Simulation summary

| Formula | Space group | System | Theory | Result |
|---|---|---|---|---|
| Mg4SnSiO8 | P3m1 | +1.5% uniaxial strain along [0001], other dimensions held | rigid-ion Morse (force field) | energy relative to the unstrained cell 2.104 meV/atom; uniaxial stress, positive in tension 3.809 GPa |
| NbMoN2 | P63/mmc | +3% biaxial strain in the (0001) plane | GGA-PBE | volume 10.9 Å³/atom |
| GeSiO4 | Imm2, orthorhombic | - | rigid-ion Morse (force field) | volume 19.6 Å³/atom |
| Pt2NBr | P-4m2, tetragonal | - | optB88-vdW | formation energy 0.36 eV/atom |